Within DFT (PBEsol), VO (vanadium oxide) [R-3m, #166] is found to have an energy of formation of -1.74 eV/atom. Experiment gives VO (face-centred cubic, Fm-3m) a formation enthalpy of -431.8 kJ/mol (298 K). Mn replacing Mg in intermetallic MgTiFe<sub>4</sub> [F-43m, #216] (on 1 of 4 sublattice sites) was studied in r2SCAN+rVV10 (remark: doubtful), where its density of states within about 0.4 eV of the Fermi level equals 0.739 states/eV per atom, its spin polarisation near the Fermi level equals -42.58 %, its net spin moment of the cell equals 34.37 μB and its largest spin moment on one atom equals 3.664 μB. Ba<sub>3</sub>Ru<sub>2</sub>NiO<sub>9</sub> (barium ruthenium nickel oxide) [P-3m1, #164] was studied in TPSS (remark: not the ground state), where its largest spin moment on one atom equals 1.893 μB. Pd substituting for Pt in Ru4Pt [P63/mmc] (12.5% Pd) was studied in r2SCAN meta-GGA, where its lattice constant a equals 2.715 Å, its lattice constant c equals 21.69 Å, its mean distance from the doped site to its 12 nearest neighbours equals 2.741 Å and its change in volume per atom equals -0.100 %.